Calculated properties

r2SCAN (on a learned potential's structures, which DFT didn't relax again where its forces were small, with any size correction from that potential's own relaxations) predicts that Gd2WO6 in C2/c (ion: H, by: interstitial, directions: 1) has a lowest energy barrier for long-range migration of interstitial H of 0.356 eV.
r2SCAN (on a learned potential's structures, which DFT didn't relax again where its forces were small, with any size correction from that potential's own relaxations) gives SmTiO3Cl in C2/m a lowest energy barrier for long-range migration of interstitial H of 0.572 eV.
r2SCAN (on a learned potential's structures, which DFT didn't relax again where its forces were small, with any size correction from that potential's own relaxations) predicts that Ba3Ta4O12 in Im-3m (remark: here with no correction for the supercell's size) has a lowest energy barrier for long-range migration of interstitial H of 1.149 eV.
r2SCAN (on a learned potential's structures, which DFT didn't relax again where its forces were small, with any size correction from that potential's own relaxations) gives hexagonal perovskite Ba5Ta4O15 a lowest energy barrier for long-range migration of interstitial H of 0.54 eV.